Calculated properties

With r2SCAN meta-GGA, we obtain for hexagonal ScHfPt4Al2 (P-6m2) (remark: metallic, and in good metals electrons carry most of the heat) a bulk-to-shear modulus ratio of 2.89, a longitudinal sound velocity of 4.50 km s⁻¹, a speed of sound (transverse waves) of 2.19 km s⁻¹, an average acoustic velocity of 2.46 km s⁻¹, a θ_D of 285 K and a minimum phonon thermal conductivity of 0.75 W/m·K. With r2SCAN meta-GGA, we obtain for monoclinic PaMo2O8 (Cm) an average volume per atom of 17.3 Å^3/atom. With r²SCAN shifted to the HSE06 gap, we obtain for monoclinic Na2Sr3CeO6 (C2/m) a n_b(589 nm) of 1.86, a refractive index n for 589 nm light polarised nearly normal to the b–c plane of 1.87 and a refractive index (589 nm, 4° from c) of 1.91. Calculations on triclinic C12H12N2O8U (P-1) with r²SCAN+rVV10 yield a hull distance of 179 meV per atom, an energy of cohesion of 5.26 eV atom⁻¹, a crystallographic density D_x of 2.69 g cm⁻³ and a ΔE_f with SOC of -0.718 eV atom⁻¹. Calculations on tetragonal YHfCo2 (P4/mmm) with r2SCAN meta-GGA yield a reflectance at 450 nm of 45 %, a reflectance at 550 nm of 46 %, a reflectance at 633 nm of 46 % and a reflectance at 650 nm of 46 %. Calculations on tetragonal Pt2NiIn (I4/mmm) with r2SCAN meta-GGA yield an imaginary part of the dielectric constant due to interband transitions at 3 eV of 11 and an imaginary part of the dielectric constant due to interband transitions at 5 eV of 6.3. Calculations on VAu (C2/m) with r2SCAN meta-GGA yield a stiffness matrix element C44 of 46.3 GPa, a stiffness matrix element C55 of 56.0 GPa, a stiffness matrix element C66 of 65.1 GPa, a stiffness matrix element C15 of -0.8 GPa, a stiffness matrix element C25 of -2.4 GPa and a stiffness matrix element C35 of -5.9 GPa. Calculations on monoclinic Zr5O2 (C2/c) with r2SCAN meta-GGA yield an average atomic basin volume of zirconium from Bader analysis of 19.8 Å³ and an average atomic basin volume of oxygen from Bader analysis of 10.3 Å³. With r2SCAN meta-GGA, we obtain for Nb5Ge3B (P63/mcm) an occupation n_2p per B atom of 2.3 and an E_F-referenced center of mass of the occupied B 2p partial DOS of -3.59 eV. With r2SCAN meta-GGA, we obtain for hexagonal Nb2Cu3Al (P6_3/mmc) (remark: metallic, and in good metals electrons carry most of the heat) a bulk-to-shear modulus ratio of 2.18, a longitudinal sound velocity of 5.95 km s⁻¹, a speed of sound (transverse waves) of 3.17 km s⁻¹, an average acoustic velocity of 3.55 km s⁻¹, a θ_D of 438 K and a minimum phonon thermal conductivity of 1.2 W/m·K. Calculations on tetragonal YCuZnAl2 (I4mm) with r2SCAN meta-GGA yield a bulk modulus of 96 GPa. With r2SCAN meta-GGA, we obtain for orthorhombic Mg5CuAg2 (Pbam) an unscreened free-carrier plasma energy ħω_p of 6.76 eV, a smallest principal Drude plasma energy ħω_p of 6.24 eV, a lowest plasmon energy of 9.67 eV, a −ε_1/ε_2 at 633 nm of 1.7, an α_s (opaque sample) of 18 % and a luminous transmittance T_lum for a 10 nm thin film of 25 %. With r2SCAN meta-GGA, we obtain for tetragonal ScPd14Ga (P4/mmm) an average volume per atom of 15.0 Å^3/atom. Calculations on tin-119 Mössbauer spectra of orthorhombic La3RhSn2 (Pnma) with r2SCAN meta-GGA yield a mean isomer shift δ with respect to CaSnO3 or SnO2 of 1.86 mm/s. With r²SCAN+rVV10, we obtain for tetragonal K5CuO2Se (P4/mmm) a shortest Cu–O bond length of 1.78 angstrom, a shortest K–O bond length of 2.60 angstrom and a shortest K–Se bond length of 3.45 angstrom. Calculations on NaZn2(HPO4)(PO4) (P-1) with r2SCAN meta-GGA yield a theoretical E_g (direct) of 4.84 eV. Calculations on orthorhombic Zr3CTe (Cmcm) with r2SCAN meta-GGA yield a Re(ε) at 633 nm of -1.2 and an ε_2 at 633 nm of 18. Calculations on orthorhombic SrAg2BSe4 (I222) with r2SCAN meta-GGA yield a Re(ε) at 633 nm of 3.5 and an ε_2 at 633 nm of 1.7. With r2SCAN meta-GGA, we obtain for tetragonal LuTiSi (P4/nmm) an average imaginary part of the interband relative permittivity (800–2500 nm) of 22. Calculations on Cs2Ag2Ni(SCN)6·2H2O (P21/c) with r²SCAN+rVV10 yield a stiffness matrix element C11 of 21.8 GPa, a stiffness matrix element C12 of 16.6 GPa, a stiffness matrix element C13 of 10.8 GPa, a stiffness matrix element C22 of 38.5 GPa, a stiffness matrix element C23 of 17.4 GPa and a stiffness matrix element C33 of 17.7 GPa. With r²SCAN+U, we obtain for triclinic NaCa3MgFeSi4O14 (P1) a total magnetic moment per atom of 0.21 Bohr magnetons per atom. Calculations on monoclinic BaCu2F8 (C2) with r2SCAN meta-GGA yield a splitting of the top two valence bands of 0.18 eV. Calculations on tetragonal RbKAu4As2 (I-4) with r²SCAN+rVV10 yield a splitting of the top two valence bands of 0.00 eV. With r²SCAN+rVV10, we obtain for rhombohedral Na4BaP2 (R-3m) a basal-plane hole effective mass of 1.8 mₑ and a hole eff. mass (c direction) of 0.59 mₑ. With r2SCAN meta-GGA, we obtain for tetragonal La2TcPt3Si4 (P-4m2) a plasma frequency ω_p of 3.40 eV, a √⟨v_F²⟩ of 4.94 ×10⁵ m/s, a product of resistivity and mean free path of 22.5 ×10⁻¹⁶ Ω m², a smallest intraband plasma frequency of 1.78 eV, a maximum plasma frequency of 3.97 eV and a resistivity × MFP along the best axis of 16.9 ×10⁻¹⁶ Ω m². With r2SCAN meta-GGA, we obtain for BaSrY4O8 (Pmc21) a heat of formation of -3.60 eV atom⁻¹. Calculations on Li3CuI4 (I-42m) with r²SCAN+rVV10 yield an I quadrupolar coupling magnitude of 217 MHz and a maximum iodine nuclear quadrupole resonance (NQR) frequency of 65.2 MHz. With r2SCAN meta-GGA, we obtain for tetragonal Ti3VPt12 (P4/mmm) a N(E_F) with SOC of 0.36 per eV per atom and a SOC-corrected cohesive energy of 5.82 eV atom⁻¹. Calculations on tetragonal Zr12TiAl3 (P4/mmm) with r2SCAN meta-GGA yield a total magnetic moment per atom of 0.00 Bohr magnetons per atom. With r²SCAN+rVV10, we obtain for tetragonal TlCm5Se8 (I-4) an occupation n_6s per Tl atom of 1.9, an occupied Tl 6s band center relative to the valence band maximum of -4.01 eV, an occupation n_6p per Tl atom of 1.1, a Cm 6d orbital occupancy per atom of 1.9, a Cm 5f orbital occupancy per atom of 7.1 and an ε_5f − E_VBM (Cm, occupied states) of -3.35 eV. Calculations on monoclinic ScSeO4 (Pc) with r²SCAN shifted to the HSE06 gap yield a refractive index at 589 nm in a direction 50° from the a axis of 1.86, a n_b(589 nm) of 1.87 and a refractive index (589 nm, 21° from c) of 1.90. Calculations on Ca3AgGa2 (Cmmm) with r2SCAN meta-GGA yield a heat of formation of -0.41 eV atom⁻¹.